DFT results

Calculations on Al_Ge (site 2 of 6) in Ge3Si (space group C2/m) (Al doping level: 8.33%) with DFT (r2SCAN) yield a lattice constant a of 26.22 Å, a lattice constant b of 3.955 Å, a lattice constant c of 6.869 Å, a mean distance from the doped site to its 4 nearest neighbours of 2.474 Å and a change in volume per atom of 0.532 %.
Calculations on ScCuHfSe4 (space group Imma) with DFT (r2SCAN) yield a lattice constant a of 7.695 Å, a lattice constant b of 7.715 Å and a lattice constant c of 10.89 Å.
With BLYP, we obtain for Co_Cu in Y2CuTe (space group P2_1/m) (1 of 8 replaced) a density of states within about 0.4 eV of the Fermi level of 0.728 states/eV per atom.
Calculations on Pb substituting for Mg in Mg2C (space group Fm-3m) (1 in 32) with DFT (LDA) (remark: doubtful) yield a net spin moment of the cell of 0.000 μB.
With DFT (r2SCAN), we obtain for the (0 1 0) facet of Au3In2Sb (space group Cmcm) (thickness t = 3.7 Å) a work function of 4.13 eV.
Calculations on the (110) surface of NbCrN (space group P4/nmm) (6.4 Å film) with DFT (PBEsol) yield a work function of 3.83 eV.
With DFT (r2SCAN), we obtain for the (1 1 0) facet of Sc2FePt (space group P4/mmm) (thickness t = 9.0 Å) a work function of 3.55 eV.
Calculations on the (0 1 0) facet of lead sulfide (space group P2_1/m) (thickness t = 6.0 Å) with DFT (r2SCAN) yield a surface energy of 0.42 J/m2.